formula & space group & case & method & remark & defect formation enthalpy ΔH_f [eV] \\
\hline
Sr2CaIr & Pnma & neutral Ir vacancy, 32-atom cell, from the pure elements & r²SCAN & - & 1.08 \\
Hf₄NbCN₄ & Cm & neutral O at an interstitial site, 30-atom supercell, referenced to the pure elements & SevenNet-0 (machine-learned potential) & - & -1.55 \\
CaAg₈Zn₄ & C2/m & neutral missing Zn atom, 26-atom supercell, referenced to the pure elements & PET-OMAD-S (machine-learned potential) & - & 1.06 \\
BiSeBr & - & neutral missing Se atom in a sheet, 36-atom supercell, referenced to the pure elements & r2SCAN+rVV10 & doubtful: it includes the strain energy of another functional's geometry & 2.14 \\
CaAu6Ge2 & P4/mmm & neutral Ca interstitial, 36-atom cell, from the pure elements & PBEsol & - & -0.11 \\
ordered Zr₀.₄Ti₀.₆C & R3̄m & neutral missing C atom (site 3 of 3), 40-atom supercell, referenced to the pure elements & SevenNet-0 (machine-learned potential) & - & 0.74 \\
ordered Mg₀.₅Cd₀.₅S₀.₅Se₀.₅ & Cm & neutral missing Se atom (next to 3 Cd and 1 Mg), 36-atom supercell, referenced to the pure elements & PET-OMat-S (machine-learned potential) & - & 2.73 \\
zinc-blende MgS & - & neutral Li at an interstitial site, Mg-rich limit, 54-atom supercell & PBEsol & doubtful & 0.52 \\
Bi2Sb4SeTe8 & - & neutral Te-on-Bi antisite (next to 2 Se and 4 Te) in a sheet, 30-atom cell, from the pure elements & SevenNet-l3i5 (machine-learned potential) & - & 0.91 \\
Ti₂NbCN₂ & I4mm & neutral missing N atom (next to 4 Nb and 2 Ti), 54-atom supercell, referenced to the pure elements & r²SCAN & - & 2.42 \\
HfZrTiN₃ & P2/m & neutral missing Ti atom (site 1 of 2), 24-atom supercell, referenced to the pure elements & PET-OMat-S (machine-learned potential) & - & 3.04 \\
Hf₂TiCrN₄ & I4̄m2 & neutral Cr-on-Ti antisite, 32-atom supercell, referenced to the pure elements & MACE-MPA-0 (machine-learned potential) & - & 2.62 \\
InAuCuBi & P3m1 & neutral C at an interstitial site, 36-atom supercell, referenced to the pure elements & r²SCAN & - & 3.91 \\
In5AlAs6 & P31m & neutral As vacancy (site 1 of 3), 36-atom cell, from the pure elements & r2SCAN+D3(BJ)-ATM & doubtful & 3.12 \\
Ca₆Zn₅Ga & Cmmm & neutral missing Ca atom (next to 1 Ga and 7 Zn), 36-atom supercell, referenced to the pure elements & MACE-MPA-0 (machine-learned potential) & - & 1.67 \\
Sn7Ge9 & Cm & neutral Sn vacancy (site 4 of 7), 48-atom cell, Sn-rich & LDA & doubtful: it includes the strain energy of another functional's geometry & 2.83 \\
NbPtCu₄ & F4̄3m & neutral missing Cu atom, 24-atom supercell, referenced to the pure elements & rMS-RPBEl & doubtful: it includes the strain energy of another functional's geometry & 0.75 \\
LaScNi₂Ga₂ & P3̄m1 & neutral missing Sc atom, 24-atom supercell, referenced to the pure elements & MACE-MPA-0 (machine-learned potential) & - & 2.55 \\
ordered Ta₀.₅Nb₀.₅WS₄ & P6̄m2 & neutral missing W atom, 48-atom supercell, referenced to the pure elements & TM & doubtful: it includes the strain energy of another functional's geometry & 6.33 \\
ScZn₂ & P6̄2m & neutral missing Zn atom (next to 6 Sc and 3 Zn), Sc-rich limit, 27-atom supercell & PBEsol & - & 0.93 \\
ordered InP₀.₆₂₅Sb₀.₃₇₅ & Pm & neutral P-on-Sb antisite (site 2 of 3), 32-atom supercell, referenced to the pure elements & r²SCAN & - & -0.47 \\
Mg3La4Zn & P4/mmm & neutral La vacancy (8-fold site), 32-atom cell, from the pure elements & PET-OMat-S (machine-learned potential) & - & 1.63 \\
Mg₈Rh₂Au & P1̄ & neutral missing Mg atom (next to 1 Au, 6 Mg and 3 Rh), 33-atom supercell, referenced to the pure elements & r²SCAN & - & 1.07 \\
BaIrPdIn₂ & P4/nmm & neutral missing In atom (4-fold site), 30-atom supercell, referenced to the pure elements & PBEsol & - & 2.60 \\
CdAt₃ & C2 & neutral missing At atom (site 3 of 4), Cd-rich limit, 32-atom supercell & HSE06 & doubtful: it includes the strain energy of another functional's geometry & 1.46 \\
ScSeS & P1̄ & neutral missing S atom, 36-atom supercell, referenced to the pure elements & r2SCAN+D3(BJ) & doubtful: it includes the strain energy of another functional's geometry & 2.89 \\
Y₄AsSe₃ & Cmmm & neutral Se self-interstitial, 32-atom supercell, referenced to the pure elements & PET-OMat-S (machine-learned potential) & - & 1.74 \\
Si₂C & I4̄m2 & neutral missing Si atom (next to 4 C), Si-rich limit, 54-atom supercell & r²SCAN & - & 3.21 \\
MnAu₂Al & P4/mmm & neutral missing Au atom, 32-atom supercell, referenced to the pure elements & PBEsol & not the ground state & 1.05 \\
CaGe₂ & P3̄m1 & neutral missing Ca atom (8-fold site), Ge-rich limit, 36-atom supercell & r²SCAN & - & 1.12 \\
ordered Ta₀.₁₂₅Nb₀.₈₇₅As₀.₂₅P₀.₇₅ & Cm & neutral missing Nb atom (site 2 of 7), 32-atom supercell, referenced to the pure elements & rev-vdW-DF2 & doubtful: it includes the strain energy of another functional's geometry & 4.17 \\
FrRb2Ag3Sb2 & R-3m & neutral Rb-on-Ag antisite, 32-atom cell, from the pure elements & HSE06 & doubtful: it includes the strain energy of another functional's geometry & 1.17 \\